Simulation summary

## initially bare Si(100), with buckled dimers (p(2×2)), after adding 13.5 F per nm², one impact of a neutral 50 eV Ar atom, incident along the normal, on a line that passes 1.99 Å from F 0.9 Å above the top and 1.23 Å from F 0.2 Å below the top, slab at 0 K, depths below the host's highest atom, negative above it
r2SCAN molecular dynamics results
remark: one trajectory, not a mean
instantaneous depth of the bombarding particle 22.5 fs into the trajectory: -0.31 angstrom
instantaneous depth of the bombarding particle 27.5 fs into the trajectory: 0.31 angstrom
instantaneous depth of the bombarding particle 83.5 fs into the trajectory: 2.92 angstrom
instantaneous depth of the bombarding particle 226.3 fs into the trajectory: 2.00 angstrom
instantaneous depth of the bombarding particle 445.3 fs into the trajectory: 1.04 angstrom
instantaneous depth of the bombarding particle 697.3 fs into the trajectory: 0.51 angstrom